formula	space group	case	theory	remark	result
TaFeGa5	P4/mmm	-	DFT-PBEsol	-	average volume per atom 15.2 Å3/atom
ZnRh3Cr2	P4/mmm, No. 123	(101) surface, film 11.3 angstroms in thickness	DFT-PBEsol	doubtful	mean NN distance 2.477 Å; film thickness (nucleus to nucleus) 9.838 Å; min. internuclear distance 2.313 Å
Ta6Ru7	R-3m	(10-11) surface, 13.1 Å film	WC	-	work function φ 3.85 eV
AlGa2BAs4	R3m, No. 160	-	SevenNet-0 (machine-learned potential)	-	elastic stiffness c44 24.94 GPa; isotropic Poisson ratio (VRH) 0.309; empirically predicted hardness H_V 4.363 GPa; polycrystalline longitudinal elastic wave velocity v_l 4.696 km s⁻¹; transverse sound velocity v_t of the polycrystalline aggregate 2.469 km s⁻¹; Debye temperature from elastic constants 298.5 K
CuAgCa4N2	Amm2, No. 38	(010) surface, film 8.8 angstroms in thickness	DFT-r2SCAN	doubtful	work function φ 2.99 eV
P2WO8	C2/m, No. 12	phosphorus-site silicon (SiP) (site 2 of 2), 1 of 8 replaced	r²SCAN+rVV10	-	total spin moment per cell 1 Bohr magnetons; highest spin magnetic moment among all atomic sites 0.431 Bohr magnetons
Rh6IrSc	Fm-3m, No. 225	scandium-site zirconium (ZrSc), 1 of 4 replaced	BLYP	doubtful: it includes the strain energy of another functional's geometry	substitution energy E_sub 0.14 eV
ordered Hf0.5Zr0.5STe	-	neutral vacant sulfur site (VS) in a sheet, 36-atom simulation cell, with respect to the elemental phases	PET-OMat-S (machine-learned potential)	-	formation energy 2.54 eV